DFT results

* aqueous [TiCl(H2O)5]²⁺, octahedral, doublet: ωB97M-V/SMD//B3LYP-D4 with no outer waters Wiberg bond order from Ti to Cl 0.85, lowest Wiberg bond order from Ti to water 0.31, highest Wiberg bond order from Ti to water 0.40